PbCd2SSe2 (space group P3m1) was studied in HSE06, where its calculated bandgap equals 0.79 eV.
Within r2SCAN, Na2SeCl2Br4 (space group I4/m) (remark: doubtful) is found to have a m$_{h}$* (harmonic average over directions) of 1.720 m0.
Within PBEsol, CaHF (space group #215) is found to have an onset energy of strong light absorption (abs. coeff. 10/μm) of 3.646 eV, an optical reflectance for 589 nm light of 8.815 %, a refractive index n (λ = 589 nm) of 1.845, a 589 nm extinction coefficient of 0.000, a refractive index n (λ = 193 nm) of 1.708 and a 193 nm extinction coefficient of 1.136.
Within HSE12s, a sheet of Ge2S3Te (+1.6% biaxial strain in its plane) (remark: doubtful) is found to have an E$_{vac}$ − E$_{F}$ of 5.46 eV.
La2PbI2 (space group R-3m) (-0.5% biaxial strain in the (001) plane) was studied in PET-OMat-S+D3(BJ) (machine-learned potential), where its E$_{strained}$ − E$_{unstrained}$ equals 0.191 meV/atom and its mean in-plane stress σ$_{∥}$ (positive = tensile) equals -0.159 GPa.
Within r2SCAN, MnCuNaSe$_{2}$ (space group #8) (-0.8% (001) biaxial strain) is found to have a d$_{max}$ from Cu to its first coordination shell of 2.901 Å and an ε$_{zz}$ (z normal to the (001) plane) of 0.662 %.
Within PBEsol, InTi$_{3}$N (space group #221) (-1% (001) biaxial strain) is found to have an E$_{strained}$ − E$_{unstrained}$ of 0.255 meV/atom and a mean in-plane stress σ$_{∥}$ (positive = tensile) of -1.045 GPa.
Within MS-PBEl, PbFeGe (space group #132) (remark: doubtful: it includes the strain energy of another functional's geometry) is found to have an energy relative to the Ima2 ordering of -5.620 meV/atom.
Zn$_{3}$Be$_{3}$S$_{4}$Te$_{2}$ (space group #156) (-0.75% (0001) biaxial strain) was studied in PBEsol, where its atomic volume equals 19.1 Å³/atom.
MnHf$_{2}$Se$_{3}$S$_{3}$ (space group #8) (cell parameters taken from Ti$_{2}$MnSe$_{3}$S$_{3}$) was studied in r²SCAN+rVV10, where its D(E) averaged from about 0.2 eV below to about 0.2 eV above E$_{F}$ equals 0.117 states/eV per atom, its near-E$_{F}$ spin polarization equals 62.03 % and its maximum local spin moment equals 3.251 μB.
TiFe4Ir (space group F-43m) (+1.2% uniaxial strain along [001]) was studied in MACE-MPA-0 (machine-learned potential), where its atomic volume equals 12.9 Å³/atom.
Ca$_{2}$CdPBi (space group #36) (-1.5% [100] uniaxial strain) was studied in PBEsol, where its E$_{strained}$ − E$_{unstrained}$ equals 1.618 meV/atom and its tension-positive uniaxial stress equals -1.249 GPa.